Calculated properties

Within r²SCAN, Ge3S2Sn2Te3 (Cm) (-0.5% uniaxial deformation along [100]) is found to have a min. optical phonon freq. at Γ (imag. as negative) of 33.22 1/cm.
CdSnSe2 (P4/mmm) was studied in HSEsol, where its calculated energy gap equals 0.00 eV.
Measurements on Fe (α, Im-3m) at ambient pressure find a bulk modulus of 168 GPa (300 K). iron (Fm-3m) (P = 7.5 GPa) was studied in r²SCAN (remark: doubtful), where its B_0 equals 349 GPa.
Cd2MgO6W (R3) (P = 2.5 GPa) was studied in PBEsol (remark: without LO-TO splitting), where its ω_max(Γ) equals 812 1/cm.
chalcopyrite zinc tin nitride (under biaxial strain of +1% in the (001) plane) was studied in HSE06 (remark: without LO-TO splitting), where its ω_max(Γ) equals 679 1/cm.
Within r²SCAN, As7Ga5In2 (I-4m2) is found to have a ρ_calc of 5.379 g/cc, a mean nearest-neighbour (NN) spacing of 2.489 Å, a length of lattice vector a of 4.091 Å, a lattice parameter c of 40.68 Å and a ⟨d_NN⟩ (As site, 4-fold coordination) of 2.510 Å.
Within r²SCAN+D3(BJ), Hf2TaSe4Te2 (P3m1) (-1% uniaxial strain along [1-100]) (remark: without LO-TO splitting) is found to have an ω_max(Γ) of 235 1/cm.
silver metaborate (I-42d) was studied in TASK, where its CBM effective mass equals 0.48 m_0.
Within HSE06, AsLiSr (P6_3/mmc) is found to have a calculated energy gap of 1.92 eV.
AsFNa2Sr (P4/mmm) was studied in PBEsol (remark: doubtful), where its static dielectric constant ε_0 equals 33.3.
Al2SiTi (I-4m2) was studied in OFR2, where its calculated energy gap equals 0.00 eV.
Within LDA, ordered MnS0.25Te0.75 (R3m) (at the lattice parameters of Zn4STe3) is found to have a net magnetic moment μ of 2.28 μB per atom.
Within PBEsol, La3MgY2 (P4/mmm) is found to have a C33 of 41.64 GPa, a C44 of 29.40 GPa, a free-carrier plasma energy averaged over all directions of 3.400 eV, a basal-plane Drude plasma energy ħω_p of 3.732 eV, an intraband plasma energy for polarisation parallel to the c axis of 2.610 eV and a ρ_0λ averaged over transport directions of 15.34 10⁻¹⁶ Ω m².
CrNb6 (C2/m) (-0.5% uniaxial deformation along [100]) was studied in HSE12s, where its calculated energy gap equals 0.00 eV.
AlCNiRh2 (P4/mmm) was studied in HISS (remark: without LO-TO splitting), where its ω_max(Γ) equals 530 1/cm.
Within PBEsol, rhombohedral BaBiO3 (R-3) (-0.8% uniaxial strain along [0001]) is found to have an energy relative to the unstrained structure of 0.390 meV atom⁻¹ and an applied uniaxial stress (σ > 0 for tension) of -0.995 GPa.
AlGaSSe2 (Cc) (biaxially strained by -4.5% in the (001) plane, cell otherwise fixed) was studied in HSE06 (remark: without LO-TO splitting), where its ω_max(Γ) equals 504 1/cm.
Within r²SCAN, Al2NP5Si2Sr2 (P1) is found to have a V/N of 20.8 Å^3/atom.
Ag3AlGa2O6 (C2/m) was studied in HSE06, where its V/N equals 11.0 Å^3/atom.
MgFeGa (I4mm) was studied in LDA (remark: not the ground state), where its enthalpy of formation equals -0.02 eV/atom.
Within PBEsol, MgSe2Te3Zn4 (I-4m2) is found to have a calculated lowest direct bandgap of 1.133 eV.
Within HSE06, CGeSi2 (Pmn2_1) (uniaxially strained by +2.4% along [010], zero transverse strain) is found to have a calculated energy gap of 0.00 eV.
Within HSE06, Li2Al2SeTe3 (C2) is found to have a calculated energy gap of 3.16 eV.
Within SevenNet-0 (machine-learned potential), AsBa2O3S3Sc (Fmm2) is found to have an enthalpy of formation of -1.81 eV/atom.
Within HISS, AlCd2 (P-62m) (remark: doubtful: differences from other cells or methods may come from unequal k-meshes, smearings or other settings) is found to have a near-Fermi-level density of states (DOS, window half-width ≈ 0.2 eV) of 0.242 states/eV per atom.
Within HSE06, As3Ga2In4P3 (P3m1) (P = 4 GPa) is found to have a V/N of 23.9 Å^3/atom.
VTaGe4 (C2/m) was studied in r²SCAN, where its V/N equals 15.3 Å^3/atom.
LiO6ScSn2 (R3) (+2.4% uniaxial deformation along [0001]) was studied in rigid-ion Morse (force field), where its min. optical phonon freq. at Γ (imag. as negative) equals 161.1 1/cm.
V6Mo3Al2Zn (Immm) was studied in LDA, where its near-Fermi-level density of states (DOS, window half-width ≈ 0.4 eV) equals 1.044 states/eV per atom.
Within r²SCAN, Cd2HgTe4Zn (Amm2) is found to have a length of lattice vector a of 4.556 Å, a lattice constant b of 9.120 Å, a lattice parameter c of 12.92 Å, a ρ_calc of 6.194 g/cc and a mean nearest-neighbour (NN) spacing of 2.750 Å.
HfHg3N6Ti2 (C2/m) was studied in mBEEF, where its enthalpy of formation equals -0.58 eV/atom.
Within r²SCAN, ordered Sr0.2Ca0.8O (C2/m) (biaxially strained by +1.6% in the (001) plane, cell otherwise fixed) is found to have an average in-plane stress (σ_xx + σ_yy)/2 (tensile > 0) of 3.976 GPa.